trigonal Bi2Se (space group No. 164), +1.2% biaxial strain in the (10-10) plane | GFN1-xTB (tight binding) | energy difference ΔE with respect to the unstrained lattice: -5.486 meV atom⁻¹ | average in-plane normal stress (+ tensile, − compressive): 0.488 GPa